First-principles data

formula	case	theory	remark	result
α-cristobalite SiO2(101) with 4.9 single silanols per nm²	band of the skeletal bend at CH bonded to two C and Hf (the lower in wavenumber of 2 such; 4 modes per cell) at the reacting site after the step O-Hf(C5H5)2Cl* + H2O → O-Hf(C5H5)2(OH)* + HCl (earlier: HfCp2Cl2 binds at O-H and loses Cl as HCl), 1.6 nm² cell	r²SCAN+rVV10	such values missed their lab check in r2SCAN+rVV10; the product may have lower forms	harmonic band position averaged over modes with intensities as weights 636 cm-1; harmonic wavenumber ν̃ of the deuterated analogue (D instead of H) 562 cm-1
otherwise clean Si(001)-2×1	band of the bend of SnH bonded to three Si (2 modes per cell) at the reacting site before the step H* + H* → H2(g) (at the two atoms of one dimer (Si-H and Sn-H)), 2.4 nm² cell	rev-vdW-DF2	-	harmonic band position averaged over modes with intensities as weights 433 cm-1